Calculated properties

GGA-PBEsol gives bromine incorporated on the sulfur sublattice (BrS) (site 2 of 2) in BiNb2SbS4 in #164 (site fraction 1/16) (remark: doubtful: it includes the strain energy of another functional's geometry) a substitution energy of 0.8 eV.
GGA-PBE gives vanadium at a substitutional site in fcc cobalt metal (site fraction 1/27) (remark: doubtful) a substitution energy of -0.1 eV.
r2SCAN meta-GGA gives cadmium incorporated on the aluminum sublattice (CdAl) (4-fold site) in CsAl3 in #22 (site fraction 1/18) a substitution energy of 0.1 eV.
SevenNet-0 (machine-learned potential) gives Br substituting for Te (3-fold site) in PbSb2Te4 in R-3m (1 in 16) (remark: doubtful: it includes the strain energy of another functional's geometry) a substitution energy of -0.7 eV.
DFT-LDA gives cadmium incorporated on the indium sublattice (CdIn) in InAlPSb in #156 (site fraction 1/9) (remark: doubtful: it includes the strain energy of another functional's geometry) a substitution energy of 0.0 eV.
GGA-PBEsol predicts that nitrogen incorporated on the oxygen sublattice (NO) (next to 2 Ti) in Pb2ZrTiO6 (lead zirconate titanate 50/50) in #25 (site fraction 1/24) has a substitution energy of 4.9 eV.
BLYP+D3 gives cadmium incorporated on the indium sublattice (CdIn) (site 2 of 2) in In5BN6 in #157 (site fraction 1/15) (remark: doubtful: it includes the strain energy of another functional's geometry) a substitution energy of 1.0 eV.
PET-OMat-S (machine-learned potential) predicts that aluminum incorporated on the cadmium sublattice (AlCd) in rock-salt cadmium(II) sulfide in #225 (site fraction 1/16) has a substitution energy of -0.9 eV.